## Pt$_5$TlP (space group P4/mmm), DFT-r2SCAN optimised crystal structure
r2SCAN + spin-orbit coupling + Boltzmann transport with a constant mean free path results
remark: the same calculation in r2SCAN missed its lab check
apparent carrier concentration from the magnitude of the mean Hall coefficient at 295 K: 1.13 ×10²² cm⁻³
Hall mobility μ$_H$ at 295 K per nanometer of mean free path: 1.94 cm²/Vs

## B2 HfOs, DFT-r2SCAN optimised crystal structure
LAK + Boltzmann transport with a constant mean free path results
remark: the same calculation in r2SCAN missed its lab check
apparent carrier concentration from the magnitude of the mean Hall coefficient at 295 K: 0.763 ×10²² cm⁻³
Hall mobility μ$_H$ at 295 K per nanometer of mean free path: 2.27 cm²/Vs

## antiperovskite La$_3$AlN (space group Pm-3m), DFT-r2SCAN optimised crystal structure
PBEsol + Boltzmann transport with a constant mean free path results
remark: the same calculation in r2SCAN missed its lab check; without dispersion, so weakly bound layers or chains may lie too far apart
apparent carrier concentration from the magnitude of the mean Hall coefficient at 295 K: 32.8 ×10²² cm⁻³
Hall mobility μ$_H$ at 295 K per nanometer of mean free path: 0.0983 cm²/Vs

## BaZnPb (space group P63/mmc), r2SCAN structure
PBEsol + Boltzmann transport with a constant mean free path results
remark: the same calculation in r2SCAN missed its lab check; so anisotropic that a polycrystal's value can lie far from the mean
apparent carrier concentration from the magnitude of the mean Hall coefficient at 295 K: 0.137 ×10²² cm⁻³
Hall mobility μ$_H$ at 295 K per nanometer of mean free path: 5.29 cm²/Vs